| Formula | System | Theory | Density of electronic states g(E) within roughly 0.2 eV on either side of the Fermi level [states/eV per atom] |
|---|---|---|---|
| AgCaCuSi2 | (100)-oriented film, about 8 Å thick, with Cd for the outermost Ag | HISS | 0.255 |